formula	symmetry	case	method	remark	result
tetragonal CuPtTi	#107	-	r2SCAN	-	net magnetization 0.00 μ_B/atom
monoclinic TiCO3	#12	-	r2SCAN+U+rVV10	-	ΔE_f -2.26 eV per atom
monoclinic FeCs3I4F	#8	-	r2SCAN+U	-	ΔE_f -1.65 eV per atom
SrGa4Bi2Sb2	P-3m1	-	r2SCAN+rVV10	-	V/N 30.2 Å3/atom
cubic CrKTe2	#227	-	r2SCAN+rVV10	-	ΔE_f -0.74 eV per atom
(023) orthorhombic B4C surface	#36	-	r2SCAN	may be polar	surface formation energy 3.37 J/m²
HfSi2N4	R-3	-	r2SCAN	-	net magnetization 0.00 μ_B/atom
orthorhombic RuZrO4	#29	-	r2SCAN	-	net magnetization 0.00 μ_B/atom
cubic Cu4Pd3Co	#229	double counting: fixed, bands: r2scan, kelvin: 600	r2SCAN+DMFT at 600 K with a fixed double counting	-	magnetic-ion contribution to the states at the poorer edge of the DMFT gap (0 if there is no gap or a wide band sets it) 0.00 %
SrZnSn5	Cmc21	-	r2SCAN	-	V/N 30.6 Å3/atom
cubic FeMo3	#223	double counting: fixed, bands: r2scan, kelvin: 600	r2SCAN+DMFT at 600 K with a fixed double counting	-	magnetic-ion contribution to the states at the poorer edge of the DMFT gap (0 if there is no gap or a wide band sets it) 0.00 %
GeSb2Se5	P21/m	-	r2SCAN+rVV10	-	ρ 5.21 g/cc; ΔE vs. competing phases 12 meV atom⁻¹; energy of cohesion 3.18 eV per atom
tetragonal CoB	#141	-	r2SCAN	-	G-modulus 162 GPa; modulus of elasticity in tension 414 GPa
hexagonal VTe	#194	-	r2SCAN+rVV10	-	maximum atomic magnetic moment μ_max 2.59 Bohr magnetons; J_s 0.00 T; ferromagnetic stabilization energy relative to the lowest competing magnetic order -126 meV per magnetic atom
monoclinic OsInO4	#14	-	r2SCAN	not an altermagnet	transport spin polarization for the optimal current direction 0.00 %; maximal altermagnetic spin-splitting energy 0.00 eV; average altermagnetic (AM) splitting of opposite-spin bands 0.000 eV
trigonal Sc2C	#164	-	r2SCAN	-	theoretical E_gap 0.00 eV
CoGa6O	P21/c	-	r2SCAN	-	V/N 16.2 Å3/atom
hexagonal Ta2Zr3N4	#194	-	PBEsol	-	net magnetization 0.00 μ_B/atom
monoclinic WMn2O7	#14	-	r2SCAN+U+rVV10	-	V/N 10.4 Å3/atom
Ga3Te2	R-3m	-	r2SCAN+rVV10	-	ΔE_f -0.31 eV per atom
(110) orthorhombic Be5ZnN4 surface	#59	-	r2SCAN	perhaps lowered by a distortion	surface formation energy 0.75 J/m²
(103) triclinic Pt2Ni13 surface	#2	-	r2SCAN	-	surface formation energy 1.93 J/m²
trigonal ScGeBO5	#144	-	r2SCAN	-	V/N 10.3 Å3/atom
cubic Ru2CrMg	#225	double counting: fixed, bands: pbesol, kelvin: 600	PBEsol+DMFT at 600 K with a fixed double counting	-	magnetic-ion contribution to the states at the poorer edge of the DMFT gap (0 if there is no gap or a wide band sets it) 0.00 %